Ag2SBr2 in C2/m, no. 12 by r2SCAN+rVV10 → volume 23.8 Å³ per atom
CrSr3P3 in Cmce, no. 64 by r2SCAN+rVV10 → me* (DOS) 3.0 m₀, CB effective density of states at 300 K 1.3e+20 cm⁻³, CB1–CB2 separation within the CBM spin channel 0.00 eV, separation between the spin-up and spin-down conduction band minima 0.58 eV, hole effective mass 2.4 m₀, hole DOS effective mass 2.0 m₀
VScCsI6 in P312, no. 149 by r2SCAN+U+rVV10 → in-plane (ab) electron effective mass 7.9 m₀, electron m* (∥ c) 22 m₀
Zn5AuNi4 in P4/mmm, no. 123 by r²SCAN → average Bader volume per Ni atom 12.2 Å3, average Bader volume per Au atom 18.7 Å3, average Bader volume per Zn atom 11.4 Å3
SrYB2O6 in R-3, no. 148 by r²SCAN → absolute value of the nuclear quadrupole coupling constant of oxygen 1.68 MHz, highest NQR transition frequency for O 0.461 MHz
AgSrTeBr in R-3m, no. 166 by r²SCAN → Eg (r2SCAN, no SOC) 2.14 eV
PuNa3S4 in P2/c, no. 13 by HSE → computed band-gap energy 0.79 eV
GeH2I2 in C2/m, no. 12 by r2SCAN+rVV10 → H–H nearest-neighbor distance 0.74 Å, nearest-neighbour Ge–I distance 3.00 Å
rhombohedral ZnPrPO by r2SCAN shifted to the HSE06 gap → ordinary-ray index of refraction at a wavelength of 589 nm 3.05, refractive index along the c axis at 589 nm 2.99
WNb5 in Cmmm, no. 65 by r²SCAN → reflectivity at 450 nm 57 %, reflectivity at 550 nm 56 %, reflectivity at 633 nm 57 %, reflectivity at 650 nm 57 %
BiSn2Sc6Te3 in C2/m, no. 12 by r2SCAN+rVV10 → real permittivity ε′ at 633 nm 5.2, imaginary part of the dielectric constant at a wavelength of 633 nm 13
Ga2Zr3Hf in Fmm2, no. 42 by r²SCAN → computed band-gap energy 0.00 eV
SrTiSb2 in R-3m by r2SCAN+rVV10 → modulus of rigidity (G) 30.6 GPa, Young's modulus of elasticity 77.9 GPa, Poisson's ratio 0.28, mass per unit volume 5.62 g/cc, bulk modulus (K) 57.6 GPa, AU 2.3
AgCu2PdCl6 in R-3 by r2SCAN+rVV10 → E_form -0.68 eV atom⁻¹
calcium thioaluminate (CaAl2S4) in Pnma, no. 62 by r2SCAN shifted to the HSE06 gap → refractive index n (λ → ∞) 2.18, ion-clamped dielectric constant 4.75, real part of the complex refractive index at 589 nm 2.25, birefringence Δn at long wavelengths 0.053, Δn(589 nm) 0.061, Vd 23
Rb3MnIn3Br8 in R-3m by r2SCAN+U+rVV10 → in-plane (ab) electron effective mass 0.49 m₀, electron m* (∥ c) 1.7 m₀
Al2CaAs2 in R-3m, no. 166 by r²SCAN → modulus of rigidity (G) 44.2 GPa, Young's modulus of elasticity 108 GPa, Poisson's ratio 0.22, mass per unit volume 3.48 g/cc, bulk modulus (K) 63.9 GPa, AU 0.48
Sn5BiTe4 in I4/mmm, no. 139 by r2SCAN+rVV10 → CIE 1976 lightness 89, CIELAB a* 3, CIELAB b* -1, metric chroma C*ab 3
AuMg2SrSi in I4mm, no. 107 by r²SCAN → imaginary part of the dielectric constant due to interband transitions at 0.5 eV 23, imaginary part of the dielectric constant due to interband transitions at 0.75 eV 11, imaginary part of the dielectric constant due to interband transitions at 1 eV 6.7, imaginary part of the dielectric constant due to interband transitions at 1.25 eV 7.9, imaginary part of the dielectric constant due to interband transitions at 1.5 eV 13, imaginary part of the dielectric constant due to interband transitions at 2 eV 22
In7PdSr2 in P-4m2, no. 115 by r²SCAN → 4d-projected local density of states at the Fermi level per eV per strontium atom 0.30, 4d-projected local density of states at the Fermi level per eV per palladium atom 0.25, 5s-projected local density of states at the Fermi level per eV per indium atom 0.061, 5p-projected local density of states at the Fermi level per eV per indium atom 0.30
BaCuTiSe3 in Cmcm by HSE → computed band-gap energy 1.35 eV
BaAg2SnSe4 in I222 by r2SCAN + spin-orbit coupling → energy separation of the spin-split valence bands 0.00 meV, VB spin-splitting coefficient α 0.05 eV Å, CB spin splitting 0.00 meV, conduction-band spin-splitting coefficient α 0.05 eV Å
Sn2La4P in C2/m, no. 12 by r²SCAN → Curie-Weiss temperature θCW 218 K
GeTe2O6 in P2_1/c, no. 14 by r²SCAN → n(Te 5p) per atom summed over filled states 1.9, occupied Te 5p band center relative to the valence band maximum -3.70 eV, n(O 2p) per atom summed over filled states 5.0, occupied O 2p band center relative to the valence band maximum -2.32 eV